Q: What does ωB97X-D3(BJ) give for the gas-phase transition state leading from Mo(CH2CHCHCH2)2 and HI to the oxidative-addition product MoH(CH2CHCHCH2)2I (triplet path)?
A: The breaking I–H bond length is 1.62 Å, the MBO of the breaking I–H bond is 0.90, the distance between the Mo and I atoms of the bond being made is 2.93 Å, the Mayer bond order of the developing molybdenum–iodine bond is 0.45, the distance between the Mo and H atoms of the bond being made is 2.74 Å and the Mayer bond order of the developing molybdenum–hydrogen bond is 0.05.

Q: What does ωB97X-D3(BJ) give for the reactant complex of the gas-phase oxidative addition MoHCp(CO)2 + HI → MoH2CpI(CO)2 (singlet)?
A: The scissile I–H bond distance is 1.62 Å, the MBO of the I–H bond that breaks in the reaction is 0.94, the molybdenum–iodine distance for the bond that the reaction forms is 2.73 Å, the Mayer bond order for the molybdenum–iodine bond established in the course of the reaction is 0.61, the molybdenum–hydrogen distance for the bond that the reaction forms is 3.53 Å and the Mayer bond order for the molybdenum–hydrogen bond established in the course of the reaction is 0.00.